First-principles data

MgZn₃Se₄ (space group P4̄3m) was studied in first-order quasi-harmonic phonons in HSE06 (with r2SCAN's k-mesh correction), where its V(300 K) from first-order QHA with HSE06 equals 24.15 Å³/atom and its fraction of the positive contribution to thermal expansion canceled by modes with negative Grüneisen parameters at 300 K (HSE06) equals 19 %.